First-principles data

amorphous SiO2 with 4.1 OH per nm², reaction O-H* + MoCl5 → O-MoCl4* + HCl at a full inhibitor layer of 1,2,4-triazole (bound by triazole + OH* → C2H2N3* + H2O; 3.4 per nm²), less one molecule per cell,, 1.45 nm² cell, gas at 10 Pa by transition-state theory on r2SCAN+rVV10 (remark: not checked against measurements; one patch of a glass that a learned potential made; the slab has a lower form; with estimated vibrations) → log10 of the prefactor of the reaction from the adsorbed state in s⁻¹ at 400 °C 13.2
clean Ru(0001), reaction HfCp(NMe2)3 → C11H22HfN3* + H* (by C-H scission; HfCp(NMe2)3 = (cyclopentadienyl)tris(dimethylamido)hafnium) at a full inhibitor layer of butylphosphonic acid (bound by BuPO3H2 → PC4H10O3* + ½ H2; 5.7 per nm²), 1.57 nm² cell, gas at 10 Pa by transition-state theory on r2SCAN+rVV10 (remark: not checked against measurements; a surface atom is drawn up, over an unknown barrier; from a constrained structure, not a true saddle; the reference layer relaxed to a lower form; with estimated vibrations) → log10 of the prefactor of the reaction from the adsorbed state in s⁻¹ at 250 °C 8.4, decadic logarithm of the rate coefficient in s⁻¹ for reaction out of the adsorbed state at 250 °C -73.4